Computed values

GaAlSe₂Te (R3m), fixed ScGaSe₂Te cell
functional: rev-vdW-DF2
density of states within about 0.2 eV of the Fermi level: 0.307 states/eV per atom